## trigonal Te (P3221), at 0.5 GPa
PBE+D3(BJ) results
frequency of the lowest Γ-point optical mode (negative values denote imaginary frequencies): 80.83 1/cm

## IrPtAl2 (P4/mmm)
PBEsol results
frequency of the lowest Γ-point optical mode (negative values denote imaginary frequencies): 93.33 1/cm

## KLaTi2O6 (Pmm2)
SevenNet-0 (machine-learned potential) results
frequency of the lowest Γ-point optical mode (negative values denote imaginary frequencies): 70.28 1/cm

## BeZn2S2Se (Imm2)
PBEsol results
frequency of the lowest Γ-point optical mode (negative values denote imaginary frequencies): 83.24 1/cm
⟨ε∞⟩: 6.175
mean long-wavelength refractive index: 2.485

## beta-tridymite SiO2 (P63/mmc), -0.8% uniaxial strain along [0001]
PET-OMAD-S (machine-learned potential) results
frequency of the lowest Γ-point optical mode (negative values denote imaginary frequencies): -95.15 1/cm

## TiSiC2 (P3m1)
PBEsol results
frequency of the lowest Γ-point optical mode (negative values denote imaginary frequencies): 91.58 1/cm
⟨ε∞⟩: 12.87
mean long-wavelength refractive index: 3.587

## HgZnSe2 (P3m1)
PET-OMat-S (machine-learned potential) results
frequency of the lowest Γ-point optical mode (negative values denote imaginary frequencies): 33.04 1/cm

## NbZrTi2O8 (I-4m2)
MACE-MPA-0 (machine-learned potential) results
frequency of the lowest Γ-point optical mode (negative values denote imaginary frequencies): 101.2 1/cm

## chalcopyrite BeSnAs2 (I-42d)
PET-OMAD-S+D3(BJ) (machine-learned potential) results
frequency of the lowest Γ-point optical mode (negative values denote imaginary frequencies): 69.50 1/cm

## AgInTe2 (silver indium telluride) (P-4m2)
PBE results
frequency of the lowest Γ-point optical mode (negative values denote imaginary frequencies): 32.63 1/cm

## SiGe (P63/mmc)
GFN1-xTB (tight binding) results
frequency of the lowest Γ-point optical mode (negative values denote imaginary frequencies): 63.79 1/cm

## Co2PtNi (C2/m)
MACE-MPA-0 (machine-learned potential) results
frequency of the lowest Γ-point optical mode (negative values denote imaginary frequencies): 108.6 1/cm

## YNi4Al8 (I4/mmm)
PET-OMat-S (machine-learned potential) results
frequency of the lowest Γ-point optical mode (negative values denote imaginary frequencies): 94.76 1/cm

## NiPt3Al6 (P3m1)
PET-OMat-S (machine-learned potential) results
frequency of the lowest Γ-point optical mode (negative values denote imaginary frequencies): 68.89 1/cm

## cuprite cuprous oxide, under uniaxial strain of +1.5% in the [111] direction
rigid-ion Morse (force field) results
frequency of the lowest Γ-point optical mode (negative values denote imaginary frequencies): -29.86 1/cm

## LiSi2C4 (Amm2)
PET-OMAD-S (machine-learned potential) results
frequency of the lowest Γ-point optical mode (negative values denote imaginary frequencies): -44.91 1/cm

## MoSeTe, sheet, -2.4% biaxial strain in its plane
Stillinger-Weber (force field) results
frequency of the lowest Γ-point optical mode (negative values denote imaginary frequencies): 136.6 1/cm

## rocksalt lanthanum antimonide, +2% equibiaxial strain in (001), other strain components zero
PBE results
frequency of the lowest Γ-point optical mode (negative values denote imaginary frequencies): 100.5 1/cm

## YSc2N3 (Immm), at 8 GPa
PBE results
frequency of the lowest Γ-point optical mode (negative values denote imaginary frequencies): 180.1 1/cm

## ScInN2 (R-3m), +2.4% (0001) biaxial strain
PET-OMAD-S (machine-learned potential) results
frequency of the lowest Γ-point optical mode (negative values denote imaginary frequencies): 142.1 1/cm

## wurtzite boron nitride, +1.5% (0001) biaxial strain
PET-OMAD-S (machine-learned potential) results
frequency of the lowest Γ-point optical mode (negative values denote imaginary frequencies): 434.7 1/cm

## CuPt-ordered In2PAs
GFN1-xTB (tight binding) results
frequency of the lowest Γ-point optical mode (negative values denote imaginary frequencies): 28.90 1/cm

## LiPt6Cd (P4/mmm)
PET-OMAD-S (machine-learned potential) results
frequency of the lowest Γ-point optical mode (negative values denote imaginary frequencies): 76.24 1/cm

## MgZnO2 (R3m), +1.5% equibiaxial strain in (0001), other strain components zero
rigid-ion Morse (force field) results
frequency of the lowest Γ-point optical mode (negative values denote imaginary frequencies): 119.2 1/cm